According to RPBE, anti-CdCl2-type cesium oxide (-2.25% biaxial strain in the (0001) plane) (remark: doubtful: it relaxed to a cell whose proportions differ from the given one's by over 8%) has an energy relative to the unstrained cell of 3.488 meV/atom and a mean in-plane stress, positive in tension of -0.506 GPa.
At the vdW-DF2 level, Ga4Ge in R-3m shows a volume of 28.8 Å³/atom.
At the PBE level, Pd3NiSi8 in Pmmm (on the lattice of Co3NiSi8) (remark: doubtful: the average over energy may be far from the value at the Fermi level itself, and can even change the other way) shows a density of states within about 0.4 eV of the Fermi level of 0.264 states/eV per atom.
At the PET-MAD-S 1.6+D3(BJ) (machine-learned potential) level, BiSbSeTe2 in R3m shows an elastic constant C44 of 20.73 GPa and a Poisson's ratio (Hill average) of 0.250.